Calculated properties

At the r2SCAN level, Ca3 N3 Nb1 [Cmcm] (T/K = 300) shows a single-grain lattice thermal conductivity κl (a axis, 100 nm grain) of 3.8 W/m·K, a b-axis κph within one 100 nm crystallite of 4.1 W/m·K and a c-axis κph within one 100 nm crystallite of 4.8 W/m·K.